First-principles data

R-3m KNdS2(0001) on R-3m Sb2Te2Se(0001) by r²SCAN+rVV10 with HSE06 band edges (remark: 4f levels left out) => VBO (KNdS2 − Sb2Te2Se) 0.336 eV, CBO (KNdS2 − Sb2Te2Se) 3.20 eV
trigonal Sm2O2S(0001)/tetragonal CuGaSe2(101) heterojunction by r²SCAN+rVV10 with HSE06 band edges (remark: 4f levels left out) => VBO (Sm2O2S − CuGaSe2) -1.21 eV, CBO (Sm2O2S − CuGaSe2) 1.35 eV
rhombohedral B6As(10-11)/tetragonal CdZnTe2(100) [zincblende (110)] heterojunction, fit 2 by r²SCAN+rVV10 with HSE06 band edges => VBO (B6As − CdZnTe2) -0.705 eV, CBO (B6As − CdZnTe2) 1.16 eV
P63/mmc BaAgSb(0001) on R-3m Bi2GeTe4(0001) by r²SCAN+rVV10 with HSE06 band edges => VBO (BaAgSb − Bi2GeTe4) 1.58 eV, CBO (BaAgSb − Bi2GeTe4) 1.59 eV
tetragonal Sr2ZnN2(001)/cubic CaS(100) heterojunction, fit 2 by r²SCAN+rVV10 with HSE06 band edges => VBO (Sr2ZnN2 − CaS) 0.467 eV, CBO (Sr2ZnN2 − CaS) -1.31 eV
hexagonal SrIn2P2(0001)/cubic InP(111)B heterojunction, fit 2 by r²SCAN+rVV10 with HSE06 band edges => VBO (SrIn2P2 − InP) 0.540 eV, CBO (SrIn2P2 − InP) 0.161 eV
hexagonal SrP(10-10)/cubic CdS(110) heterojunction by r²SCAN+rVV10 with HSE06 band edges => VBO (SrP − CdS) 2.00 eV, CBO (SrP − CdS) 1.02 eV
cubic InP(110)/tetragonal AlGaAs2(100) [zincblende (110)] heterojunction by r²SCAN+rVV10 with HSE06 band edges => VBO (InP − AlGaAs2) -0.156 eV, CBO (InP − AlGaAs2) -0.524 eV
cubic MgSe(100)/cubic Ca3SnO(110) heterojunction by r²SCAN+rVV10 with HSE06 band edges => VBO (MgSe − Ca3SnO) -3.34 eV, CBO (MgSe − Ca3SnO) -1.04 eV
P4/nmm LiOH(001) on Fd-3m Si(100) by r²SCAN+rVV10 with HSE06 band edges => VBO (LiOH − Si) -1.41 eV, CBO (LiOH − Si) 3.66 eV
hexagonal BN(0001)/cubic Mg2Sn(111) heterojunction by r²SCAN+rVV10 with HSE06 band edges => VBO (BN − Mg2Sn) -3.95 eV, CBO (BN − Mg2Sn) 1.53 eV
cubic KBr(100)/hexagonal BN(0001) heterojunction by r²SCAN+rVV10 with HSE06 band edges => VBO (KBr − BN) 0.306 eV, CBO (KBr − BN) 0.305 eV
orthorhombic GdAlO3(100)/cubic InP(110) heterojunction by r²SCAN+rVV10 with HSE06 band edges (remark: 4f levels left out) => VBO (GdAlO3 − InP) -2.68 eV, CBO (GdAlO3 − InP) 2.77 eV
skutterudite CoSb3(110)/cubic CdTe(110) heterojunction by r²SCAN+rVV10 with HSE06 band edges => VBO (CoSb3 − CdTe) 0.854 eV, CBO (CoSb3 − CdTe) 0.357 eV
cubic AgSbF6(100)/rhombohedral AgInO2(01-12) heterojunction by r²SCAN+rVV10 with HSE06 band edges => VBO (AgSbF6 − AgInO2) -1.57 eV, CBO (AgSbF6 − AgInO2) 0.150 eV
F-43m GaAs(110) on I4/mmm Ba3In2O6(001), fit 2 by r²SCAN+rVV10 with HSE06 band edges => VBO (GaAs − Ba3In2O6) 1.39 eV, CBO (GaAs − Ba3In2O6) 0.582 eV
tetragonal Ga2AsP(001) [zincblende (100)]/hexagonal WSe2(0001) heterojunction by r²SCAN+rVV10 with HSE06 band edges => VBO (Ga2AsP − WSe2) 0.403 eV, CBO (Ga2AsP − WSe2) 0.747 eV
cubic KBr(100)/tetragonal CuInS2(110) heterojunction, fit 2 by r²SCAN+rVV10 with HSE06 band edges => VBO (KBr − CuInS2) -2.07 eV, CBO (KBr − CuInS2) 2.26 eV
hexagonal MoS2(0001)/rhombohedral Al4C3(0001) heterojunction by r²SCAN+rVV10 with HSE06 band edges => VBO (MoS2 − Al4C3) -0.255 eV, CBO (MoS2 − Al4C3) -0.952 eV
orthorhombic PtGeSe(100)/cubic Si(100) heterojunction, fit 2 by r²SCAN+rVV10 with HSE06 band edges => VBO (PtGeSe − Si) -0.351 eV, CBO (PtGeSe − Si) -0.569 eV
P-3m1 Hf2N2S(01-11) on R-3 MgPdF6(01-12) by r²SCAN+rVV10 with HSE06 band edges => VBO (Hf2N2S − MgPdF6) 3.35 eV, CBO (Hf2N2S − MgPdF6) 0.867 eV
antifluorite K2Te(111)/α-Cr2O3(0001) heterojunction by r²SCAN+rVV10 with HSE06 band edges => VBO (K2Te − Cr2O3) 2.60 eV, CBO (K2Te − Cr2O3) 0.840 eV
hexagonal SrIn2P2(0001)/tetragonal YPO4(100) heterojunction by r²SCAN+rVV10 with HSE06 band edges => VBO (SrIn2P2 − YPO4) 4.52 eV, CBO (SrIn2P2 − YPO4) -2.35 eV
orthorhombic Sb2Se3(100)/tetragonal AlInP2(100) [zincblende (110)] heterojunction by r²SCAN+rVV10 with HSE06 band edges => VBO (Sb2Se3 − AlInP2) -0.233 eV, CBO (Sb2Se3 − AlInP2) -1.08 eV
C2/c ZrMo2O8(001) on Fd-3m Ge(110) by r²SCAN+rVV10 with HSE06 band edges => VBO (ZrMo2O8 − Ge) -3.75 eV, CBO (ZrMo2O8 − Ge) -0.0893 eV
F-43m ZnSe(100) on Fm-3m MgS(100) by r²SCAN+rVV10 with HSE06 band edges => VBO (ZnSe − MgS) 0.948 eV, CBO (ZnSe − MgS) -0.545 eV
rhombohedral KNdS2(0001)/cubic GaAs(111)A heterojunction, fit 3 by r²SCAN+rVV10 with HSE06 band edges (remark: 4f levels left out) => VBO (KNdS2 − GaAs) 0.731 eV, CBO (KNdS2 − GaAs) 2.50 eV
Fm-3m NaCl(100) on Fdd2 Sr3As4(110) by r²SCAN+rVV10 with HSE06 band edges => VBO (NaCl − Sr3As4) -4.03 eV, CBO (NaCl − Sr3As4) 1.53 eV
cubic SrS(100)/cubic antiperovskite Ca3PN(100) heterojunction by r²SCAN+rVV10 with HSE06 band edges => VBO (SrS − Ca3PN) -2.14 eV, CBO (SrS − Ca3PN) -0.339 eV
C2/c SnNb2O6(100) on P63/mmc MoSe2(0001) by r²SCAN+rVV10 with HSE06 band edges => VBO (SnNb2O6 − MoSe2) -0.244 eV, CBO (SnNb2O6 − MoSe2) 0.835 eV
P-4m2 InGaSb2(100) [zincblende (110)] on I-42d AgInS2(101) by r²SCAN+rVV10 with HSE06 band edges => VBO (InGaSb2 − AgInS2) 1.18 eV, CBO (InGaSb2 − AgInS2) -0.165 eV
Fm-3m NaBr(100) on Pm-3m BaSnO3(100) by r²SCAN+rVV10 with HSE06 band edges => VBO (NaBr − BaSnO3) 0.715 eV, CBO (NaBr − BaSnO3) 3.47 eV